Computed values

decomposition of surface-bound SiH to H* and Si* on Si-terminated Mo₅Si₃ (110) | harmonic transition-state theory on RPBE//rev-vdW-DF2 | log10 k_fwd (s⁻¹) at 200 °C: 10.8 | log10 k_fwd (s⁻¹) at 300 °C: 11.2 | log10 k_fwd (s⁻¹) at 400 °C: 11.5 | 300 °C reverse rate constant per site at unit coverages, log10(k/s⁻¹): 10.7
SiBrI* → SiI* + Br* on the Si-terminated (101̄1) surface of hexagonal MoSi₂ | harmonic transition-state theory on optB88-vdW//rev-vdW-DF2 (remark: the same calculation in rev-vdW-DF2 missed its lab check on barriers; the surface itself rearranges) | log10 k_fwd (s⁻¹) at 200 °C: 9.3 | log10 k_fwd (s⁻¹) at 300 °C: 9.8 | log10 k_fwd (s⁻¹) at 400 °C: 10.2 | 300 °C reverse rate constant per site at unit coverages, log10(k/s⁻¹): 6.4
AlH(CH₃)₂* fragmentation step giving AlH(CH₃)* + CH₃* on an IrAl(110) slab with an Al/Ir mixed termination | harmonic transition-state theory on rev-vdW-DF2 (remark: this method missed its lab check on barriers; a bond is so stretched that an adsorbate may be little more than its pieces; it probably has a faster way to split) | log10 k_fwd (s⁻¹) at 200 °C: 8.0 | log10 k_fwd (s⁻¹) at 300 °C: 8.6 | log10 k_fwd (s⁻¹) at 400 °C: 9.1 | 300 °C reverse rate constant per site at unit coverages, log10(k/s⁻¹): 5.5
H loss from adsorbed SiH₂Cl₂ to give SiHCl₂* and H* on the Ni/Si termination of NiSi(111) in the presence of preadsorbed Si (2.6 atoms nm⁻²), slab cell with a surface area of 1.16 nm² | harmonic transition-state theory on r2SCAN+rVV10//rev-vdW-DF2 (remark: the same calculation in rev-vdW-DF2 missed its lab check on clean surfaces' barriers) | log10 k_fwd (s⁻¹) at 200 °C: 8.6 | log10 k_fwd (s⁻¹) at 300 °C: 9.1 | log10 k_fwd (s⁻¹) at 400 °C: 9.5 | 300 °C reverse rate constant per site at unit coverages, log10(k/s⁻¹): 2.5 | log10 of the reactive sticking coefficient at 300 °C: -3.3
the reaction NH2N* → NHN* + H* on Rh(211) | harmonic transition-state theory on rev-vdW-DF2 (remark: this method missed its lab check on barriers) | log10 k_fwd (s⁻¹) at 200 °C: 8.3 | log10 k_fwd (s⁻¹) at 300 °C: 9.0 | log10 k_fwd (s⁻¹) at 400 °C: 9.5 | 300 °C reverse rate constant per site at unit coverages, log10(k/s⁻¹): 4.0
reaction Mo(EtCp)* → Mo(cyclo[C(CHCH3)CHCHCHCH])* + H* on Mo(110) | harmonic transition-state theory on optB88-vdW//rev-vdW-DF2 (remark: the same calculation in rev-vdW-DF2 missed its lab check on barriers) | log10 k_fwd (s⁻¹) at 200 °C: 10.3 | log10 k_fwd (s⁻¹) at 300 °C: 10.7 | log10 k_fwd (s⁻¹) at 400 °C: 11.1 | 300 °C reverse rate constant per site at unit coverages, log10(k/s⁻¹): 5.5
surface reaction CH₃C(CH₂)OH_ads → CH₃C(CH)OH_ads + H_ads on CoAl(110), Al/Co termination | harmonic transition-state theory on r2SCAN+rVV10//rev-vdW-DF2 (remark: the same calculation in rev-vdW-DF2 missed its lab check on barriers; the slab's lower magnetic state isn't used) | log10 k_fwd (s⁻¹) at 200 °C: 11.7 | log10 k_fwd (s⁻¹) at 300 °C: 12.0 | log10 k_fwd (s⁻¹) at 400 °C: 12.2 | 300 °C reverse rate constant per site at unit coverages, log10(k/s⁻¹): 7.7 | log10 of the reactive sticking coefficient at 300 °C: 0.0
breakdown of surface-bound C₂H₅ to adsorbed CH₃ and CH₂ fragments on (010)-oriented ScSi (Sc/Si surface termination, unit cell edges c < a < b) | harmonic transition-state theory on optB88-vdW//rev-vdW-DF2 (remark: the same calculation in rev-vdW-DF2 missed its lab check on barriers) | log10 k_fwd (s⁻¹) at 200 °C: -6.8 | log10 k_fwd (s⁻¹) at 300 °C: -3.2 | log10 k_fwd (s⁻¹) at 400 °C: -0.6
TaF* + H* → Ta* + HF* on Al₃Ta (110), Al-terminated surface | harmonic transition-state theory on RPBE//rev-vdW-DF2 (remark: the saddle is only one stage's, and another may be higher; DFT didn't follow the whole path) | 200 °C forward rate constant per site at unit coverages, log10(k/s⁻¹): -8.6 | 300 °C forward rate constant per site at unit coverages, log10(k/s⁻¹): -4.7 | 400 °C forward rate constant per site at unit coverages, log10(k/s⁻¹): -1.9 | 300 °C reverse rate constant per site at unit coverages, log10(k/s⁻¹): 11.8
cleavage of the bond between Ti and the CH₃CH(CH₂)CH₃ ligand in Ti(CH₃CH(CH₂)CH₃)F₃* giving TiF₃* and CH₃CH(CH₂)CH₃* on Al-terminated γ-TiAl(110) | harmonic transition-state theory on RPBE//rev-vdW-DF2 | log10 k_fwd (s⁻¹) at 200 °C: 3.5 | log10 k_fwd (s⁻¹) at 300 °C: 5.3 | log10 k_fwd (s⁻¹) at 400 °C: 6.6
conversion of adsorbed CH₂CHCH(CH₂)O and adsorbed oxygen into adsorbed CH₂CH(O)CHCH and adsorbed OH on Ir(111) | harmonic transition-state theory on optB88-vdW//rev-vdW-DF2 (remark: the same calculation in rev-vdW-DF2 missed its lab check on barriers) | 200 °C forward rate constant per site at unit coverages, log10(k/s⁻¹): -0.7 | 300 °C forward rate constant per site at unit coverages, log10(k/s⁻¹): 1.7 | 400 °C forward rate constant per site at unit coverages, log10(k/s⁻¹): 3.4 | 300 °C reverse rate constant per site at unit coverages, log10(k/s⁻¹): 4.8
the reaction Ru(tmm)(CO)2* → Ru(CO)2* + tmm* on Ru(0001) precovered with 9.8 O per nm², 1.02 nm² cell, tmm: trimethylenemethane | harmonic transition-state theory on RPBE//rev-vdW-DF2 (remark: the layer rearranges into a higher form than its reference, and a lower one may exist; the barrier may be too low, as DFT didn't follow the whole path; DFT didn't follow the whole path) | log10 k_fwd (s⁻¹) at 200 °C: -30.5 | log10 k_fwd (s⁻¹) at 300 °C: -23.1 | log10 k_fwd (s⁻¹) at 400 °C: -17.8 | 300 °C reverse rate constant per site at unit coverages, log10(k/s⁻¹): -25.4
elementary step SiClCH₂CHCH₂* + * → CH₂CHCH₂* + SiCl* on Si-terminated NiSi₂(111) | harmonic transition-state theory on optB88-vdW//rev-vdW-DF2 (remark: the same calculation in rev-vdW-DF2 missed its lab check on barriers) | log10 k_fwd (s⁻¹) at 200 °C: 7.1 | log10 k_fwd (s⁻¹) at 300 °C: 8.4 | log10 k_fwd (s⁻¹) at 400 °C: 9.3 | 300 °C reverse rate constant per site at unit coverages, log10(k/s⁻¹): 11.6
the reaction cyclo[C(O)CH2CHCHCHCH2CH2CH]* → cyclo[C(O)CH2CHCHCHCHCH2CH]* + H* on Cu(111) | harmonic transition-state theory on RPBE//rev-vdW-DF2 | log10 k_fwd (s⁻¹) at 200 °C: 5.5 | log10 k_fwd (s⁻¹) at 300 °C: 6.9 | log10 k_fwd (s⁻¹) at 400 °C: 7.9 | 300 °C reverse rate constant per site at unit coverages, log10(k/s⁻¹): 8.6
dissociation of adsorbed SiHOC(CH₃)(CHC(CH₃)(O)) into adsorbed SiOC(CH₃)(CHC(CH₃)(O)) and an adsorbed H atom on the (0001) surface of Co | harmonic transition-state theory on rev-vdW-DF2 (remark: this method missed its lab check on barriers) | log10 k_fwd (s⁻¹) at 200 °C: 7.5 | log10 k_fwd (s⁻¹) at 300 °C: 8.5 | log10 k_fwd (s⁻¹) at 400 °C: 9.2 | 300 °C reverse rate constant per site at unit coverages, log10(k/s⁻¹): 8.4
reaction Mo((CH3)3CN)(NH)* → Mo((CH3)3CN)* + NH* on Mo/N-terminated β-Mo2N(001) | harmonic transition-state theory on optB88-vdW//rev-vdW-DF2 (remark: the same calculation in rev-vdW-DF2 missed its lab check on barriers; the program warned about an electronic state) | log10 k_fwd (s⁻¹) at 200 °C: -3.1 | log10 k_fwd (s⁻¹) at 300 °C: -0.3 | log10 k_fwd (s⁻¹) at 400 °C: 1.7 | 300 °C reverse rate constant per site at unit coverages, log10(k/s⁻¹): 7.3